LAK on r2SCAN geometries gives an O atom (bonded to 1 In and 2 Ga; 3.05 Å from the defect) at an O vacancy (charge +2; the missing O was bonded to 1 In, 1 Ga and 2 Zn; nearest metals Ga at 2.0 Å, Zn at 2.1 Å, Zn at 2.2 Å, In at 2.4 Å and Ga at 3.5 Å) in amorphous InGaZnO4 (remark: such values missed their lab check; a learned potential made the glass) a ¹⁷O quadrupole coupling constant (C_Q) of 4.64 MHz.